Simulation summary

## orthorhombic calcium scandium hafnium nitride (CaSc7Hf16N16) in No. 69
DFT (r2SCAN) results
B_0: 169 GPa

## monoclinic aluminum vanadium oxide (AlV3O9) in No. 15
DFT (r2SCAN) results
total magnetic moment per atom: 0.00 μB/atom

## β-As2Te3 in No. 166
QSGW results
calculated band gap E_g: 0.32 eV
experiment: As2Te3 (amorphous): optical gap = 0.87 eV

## hexagonal Ba3Co(CN)3 in No. 176
r2SCAN+rVV10 results
total magnetic moment per atom: 0.00 μB/atom

## orthorhombic SiCH4Br in No. 61, (100) slab
DFT (r2SCAN) results
surface formation energy: 0.03 J m⁻²

## La2Ir3Sn5 in Ibam
DFT (r2SCAN) results
atomic volume: 22.8 Å³ per atom

## orthorhombic TaWMo intermetallic in No. 42
DFT (r2SCAN) results
D_calc: 15.57 g/cm3
formation energy with respect to competing phases: 82 meV/atom
cohesive energy per atom: 7.25 eV/atom
density of states at the Fermi level: 0.45 per eV per atom

## orthorhombic calcium lutetium zirconium nitride (CaLu2ZrN4) in No. 42
DFT (r2SCAN) results
D_calc: 8.38 g/cm3
formation energy with respect to competing phases: 42 meV/atom
cohesive energy per atom: 6.32 eV/atom

## rhombohedral Nd3Pt2 intermetallic in No. 148, (11-20) slab
r2SCAN+rVV10 results
WF: 2.86 eV

## monoclinic Li4Ni3Sn3Nb2O16 in No. 8
r2SCAN+U results
shear modulus: 67 GPa
Young's modulus: 173 GPa

## low-temperature monoclinic BaBiO3 in No. 14
DFT (r2SCAN) results
total magnetic moment per atom: 0.00 μB/atom

## trigonal ScHf15Ti16Al16 intermetallic in No. 164
DFT (r2SCAN) results
shear modulus: 76 GPa
Young's modulus: 186 GPa

## Rb2ZrTe3 in P21/c
r2SCAN+rVV10 results
D_calc: 4.67 g/cm3
formation energy with respect to competing phases: -28 meV/atom
cohesive energy per atom: 3.73 eV/atom

## Sc6O in P-31m
DFT (PBEsol) results
shear modulus: 42 GPa
Young's modulus: 106 GPa

## monoclinic lithium molybdenum oxide (Li4Mo3O8) in No. 5
r2SCAN+U results
D_calc: 4.55 g/cm3
formation energy with respect to competing phases: 68 meV/atom

## orthorhombic bismuth titanium oxide (Bi2TiO5) in No. 36
r2SCAN0 results
calculated smallest direct gap: 4.99 eV
calculated band gap including spin-orbit coupling: 4.70 eV
D_calc: 7.32 g/cm3
formation energy with respect to competing phases: 14 meV/atom

## tetragonal LiLaBi2 intermetallic in No. 129, (113) slab
r2SCAN+rVV10 results
surface formation energy: 0.87 J m⁻²

## hexagonal molybdenum nickel phosphide (MoNiP2) in No. 194, (10-12) slab, NM calculation
DFT (r2SCAN) results
surface formation energy: 1.73 J m⁻²

## triclinic MgSb4O8 in No. 1
DFT (r2SCAN) results
formation energy per atom: -1.54 eV/atom

## RaO in Fm-3m, no spin
hybrid DFT (HSE06) results
calculated band gap E_g: 3.09 eV

## tetragonal Ga4SnSb2Te in No. 121
the study of doping limits (r2SCAN+rVV10, against HSE06's band edges) results
E_C − E_F at the n-type doping limit: 0.50 eV
VBM-referenced Fermi energy at the hole-doping limit: 0.08 eV
doping limit (lesser of n-type and p-type): 0.08 eV

## Ni2NbBO6 in Pnma, ion: Cu, by: interstitial, directions: 1
a learned potential (on structures that it relaxed and DFT didn't) results
MLFF-predicted migration energy E_m of Cu_i along the easiest route: 0.927 eV

## trigonal NbSeS in No. 164
r2SCAN+D4 results
energy of exfoliation: 18.8 meV/Å²
exfoliation energy E_exf (dispersion term omitted): 5.54 meV/Å²

## orthorhombic Ba2AsS3I in No. 62, native S interstitial
the study of a defect in DD-RSH-CAM (with r2SCAN+rVV10's lattice and size correction) results
DD-RSH-CAM donor ionization energy: 3.30 eV
DD-RSH-CAM acceptor transition level of the defect relative to the valence band maximum: 2.83 eV
DD-RSH-CAM energy separation between the deepest defect level and the nearer of the VBM and CBM: 1.30 eV